freestanding (111)-oriented ZrO2 thin film 5 cation layers thick, cut from the ferroelectric orthorhombic Pca2_1 phase, polar axis along c, 2 H2O adsorbed on each surface and 1 H⁺ transferred from the positive to the negative surface per 46 Å² cell | LDA on r2SCAN+rVV10 geometries (remark: not checked against measurements) | surface energy (mean of both faces, relative to the crystal and free H2O at 0 K): 0.24 J/m² | energy relative to the bulk monoclinic (P21/c) phase and free H2O at 0 K: 107.4 meV per cation | energy of the crystal that it was cut from relative to the bulk monoclinic (P21/c) phase: 40.1 meV per cation | energy change from the bare film (per cell, taking up H2O, negative if favorable): -7.415 eV
free-standing (100) slab of monoclinic (P21/c) Hf0.5Zr0.5O2 with 6 cation layers, alternating Hf/Zr layers, coverage of 2 H2O per 27 Å² surface cell on each side | one-shot HSE06 on r2SCAN+rVV10 orbitals and geometries (remark: the same calculation in r2SCAN+rVV10 missed its lab check) | surface energy (mean of both faces, relative to the crystal and free H2O at 0 K): -0.02 J/m² | energy change from the bare film (per H2O taken up, negative if favorable): -1.487 eV
free-standing (211) slab of antipolar orthorhombic (Pbca) HfO2 with 5 cation layers, indexed with a = 10.0 Å, b = 5.2 Å, c = 5.0 Å, clean slab biaxially strained by +1.5% | PBEsol on r2SCAN+rVV10 geometries (remark: not checked against measurements) | surface energy (mean of both faces, relative to the equally strained crystal): 1.37 J/m² | energy relative to the bulk monoclinic (P21/c) phase without strain: 452.9 meV per cation | energy of the equally strained crystal that it was cut from relative to the bulk monoclinic (P21/c) phase without strain: 60.1 meV per cation | magnitude of the difference between its faces' vacuum levels: 0.00 eV